Calculated properties

Q: What does DFT-r2SCAN give for rhombohedral CaPb2Br6 [R-3m, rhombohedral] (remark: doubtful: it includes the strain energy of another functional's geometry)?
A: The formation energy from the elements is -1.60 eV atom⁻¹.

Task: estimate the DFT-PBEsol result for Pd4Ag5 [C2/m].
Answer: formation energy from the elements -0.04 eV atom⁻¹

Q: What does DFT-HSE06 give for rhombohedral Ta6Ni7 [R-3m, rhombohedral]?
A: The formation energy from the elements is -0.16 eV atom⁻¹.

Q: What does SevenNet-l3i5 (machine-learned potential) give for hexagonal CaCo5 [P6/mmm, hexagonal]?
A: The formation energy from the elements is 0.02 eV atom⁻¹.

Task: estimate the PET-OMAD-S (machine-learned potential) result for Sr2SnAs2 [Immm].
Answer: formation energy from the elements -0.87 eV atom⁻¹

Task: estimate the DFT-HSE06 result for hexagonal CaBi2HfO6 [P-6m2, hexagonal].
Answer: formation energy from the elements -2.04 eV atom⁻¹

Q: What does DFT-PBEsol give for monoclinic Ba2BiNbO6 [C2/m, monoclinic]?
A: The formation energy from the elements is -2.60 eV atom⁻¹.

Task: estimate the DFT-PBEsol result for Hf2Ti2BiSb [I4mm].
Answer: formation energy from the elements -0.39 eV atom⁻¹

Task: estimate the PET-MAD-S 1.6 (machine-learned potential) result for trigonal CaCd5As4 [P-3m1, trigonal].
Answer: formation energy from the elements -0.43 eV atom⁻¹

Q: What does r2SCAN+SOC give for rhombohedral Ti5Al2CN2 [R-3m, rhombohedral] (remark: doubtful: it includes the strain energy of another functional's geometry)?
A: The formation energy from the elements is -1.24 eV atom⁻¹.

Q: What does MACE-MPA-0 (machine-learned potential) give for NiGe [F-43m]?
A: The formation energy from the elements is 0.29 eV atom⁻¹.

Task: estimate the DFT-PBEsol result for monoclinic Ag7AuGa2Sb [Cm, monoclinic].
Answer: formation energy from the elements -0.02 eV atom⁻¹

Task: estimate the DFT-PBEsol result for rock-salt indium monoselenide [Fm-3m, cubic].
Answer: formation energy from the elements -0.44 eV atom⁻¹
Experiment gives InSe (phase not stated) a formation enthalpy of -118 kJ/mol (powder, 298.15 K, uncertainty 13 kJ/mol, auxiliary data not documented, oxygen combustion calorimetry).

Task: estimate the DFT-HSE06 result for monoclinic Ag2SiTe3 [Cc, monoclinic].
Answer: formation energy from the elements -0.17 eV atom⁻¹

Task: estimate the DFT-r2SCAN result for tetragonal Ti2IrPtNi2Zn2 [P-4m2, tetragonal].
Answer: formation energy from the elements -0.62 eV atom⁻¹

Task: estimate the rev-vdW-DF2 result for trigonal HfSn2S6 [P-31m, trigonal].
Answer: formation energy from the elements -0.85 eV atom⁻¹